{"compound": "low-density amorphous structure of InGaZnO4 at 5.24 grams per cubic centimetre", "system": "O atom (bonded to 3 In at 2.07 to 2.15 Å), defect-free, quenched sample 6", "method": "HSE06 on r²SCAN geometries", "remark": "such values missed their lab check; a learned potential made the glass", "quadrupole coupling C_Q of ¹⁷O [MHz]": 4.97}